| Compound | Symmetry | System | Functional | Result |
|---|---|---|---|---|
| Ni7Pd3Au2 | No. 2 | (001) slab | RPBE | adsorption energy of whole O2 in RPBE -0.22 eV |
| Pb15PdS32 | No. 79 | - | HSE06 | theoretical band gap 0.9 eV |